DFT results

Compound	System	Method	Remark	Calculated change in the band gap on doping (between the host-like band edges) [eV]
bromine-doped R3m InGaZnO$_4$ with a dopant concentration of 1.4×10²¹ cm⁻³ (2.78% of the oxygen sites)	Ga and Zn in separate layers, periodic neutral dopants, site beside 1 Ga and 3 Zn, undoped r2SCAN lattice, site symmetry m, no SOC	HSE06 on r2SCAN geometries	this method missed its lab check	-0.020
Fd-3m Si with [O_Si] = 1.5×10²¹ cm⁻³ (3.12% of lattice sites)	periodically repeated neutral impurities of C$_{2v}$ symmetry, r2SCAN lattice of the pure host, spin-orbit coupling not included	LAK on r2SCAN geometries	not checked against measurements; the host is distorted throughout the cell; other states lie between the host-like edges	0.141
Al-site-doped AlAs (F-43m) with 6.8×10²⁰ Be atoms per cm³ (3.12% of that sublattice)	periodic dopants in charge state q = 0, undoped lattice parameters from r2SCAN, w/o SOC	HSE06 on r2SCAN geometries	this method missed its lab check	-0.038
GaAs (F-43m) with 6.25% of the Ga atoms replaced by Y (1.4×10²¹ cm⁻³)	periodic dopants in charge state q = 0, undoped lattice parameters from r2SCAN, w/o SOC	DFT (r2SCAN)	the same calculation in HSE06 missed its lab check	0.224
Br-doped wurtzite CdS (P6₃mc) with 6.25% of the S sites replaced by Br (1.2×10²¹ cm⁻³)	neutral dopants in a periodic supercell, lattice constants fixed at the undoped r2SCAN+rVV10 values, without SOC	TASK on r2SCAN geometries	the same calculation in HSE06 missed its lab check	-0.140
InP (F-43m) with 6.25% of the In atoms replaced by Sc (1.2×10²¹ cm⁻³)	neutral dopants in a periodic supercell, lattice constants fixed at the undoped r2SCAN+rVV10 values, without SOC	DFT (r2SCAN)	the same calculation in HSE06 missed its lab check	0.291
Be-doped Si$_3$Ge (P-4m2, 6.25% of Ge sites substituted, 7.5×10²⁰ cm⁻³)	periodically doped ordered alloy, neutral impurities, r2SCAN cell parameters from before doping, excluding SOC	LAK on r2SCAN geometries	the same calculation in HSE06 missed its lab check	-0.078
4H-SiC (space group P6₃mc) in which O replaces 2.78% of the C atoms (1.3×10²¹ cm⁻³)	periodic supercell, dopant charge state q = 0, k site next to 4 Si, undoped r2SCAN cell parameters, site point group C$_s$, SOC not included	LAK on r2SCAN geometries	not checked against measurements; another form is close in energy, and other methods may prefer it; other states lie between the host-like edges	0.043
BAs (F-43m) with 3.12% of the B atoms replaced by Zn (1.1×10²¹ cm⁻³)	periodic dopants in charge state q = 0, undoped lattice parameters from r2SCAN, w/o SOC	LAK on r2SCAN geometries	the same calculation in HSE06 missed its lab check	-0.198